Calculated properties

crystal  symmetry  functional  result
Nd2GeO5  P2_1/c  r2SCAN meta-GGA  mean electron mass 0.48 m_e
InAuBa2O4  P4/mmm  r2SCAN meta-GGA  bulk modulus 94 GPa
InCa2SbP  P2_1/m  r2SCAN+rVV10  permittivity at 633 nm (ε1) 1.4; permittivity at 633 nm (ε2) 7.9
MgAgCsBr4  P2_1/m  r2SCAN+rVV10 shifted to the HSE06 gap  onset of direct absorption at 1 per μm 4.66 eV; calculated onset above band gap 0.69 eV; onset of direct absorption at 10 per μm 5.54 eV; direct absorption at 589 nm 0.00 per μm; efficiency of an ideal solar cell 0.5 μm thick by direct absorption 0.0 %
delta-Ti3Hg  Pm-3m  r2SCAN meta-GGA  interband ε2 (0.5 eV) 46; interband ε2 (0.75 eV) 37; interband ε2 (1 eV) 28; interband ε2 (1.25 eV) 26; interband ε2 (1.5 eV) 31; interband ε2 (2 eV) 20
C6H6As2Cl4N2  P-1  r2SCAN+rVV10  gap slope with pressure -17.5 meV/GPa; calculated gap slope with log volume 0.18 eV; calculated least direct gap slope with log volume 0.61 eV; hydrostatic bulk modulus 10.4 GPa
CsHgRuBr6  C2  r2SCAN+rVV10  energy of formation -0.78 eV/atom
Cu4Mg4La3  Immm  r2SCAN meta-GGA  resistivity times mean free path along worst axis 21.3 ×10⁻¹⁶ Ω m²
Ti2CP  P6_3/mmc  r2SCAN meta-GGA  colour CIELAB (L*) 74; colour CIELAB (a*) 1; colour CIELAB (b*) 0.00; colour CIELAB (C*) 1
Sn2In2Ag3  C2/m  r2SCAN meta-GGA  bulk modulus 58 GPa
Sr2AuO2Cl  R-3m  r2SCAN meta-GGA  volume 22.2 Å³/atom
Mg30YSrO32  P4/mmm  r2SCAN meta-GGA  volume 9.9 Å³/atom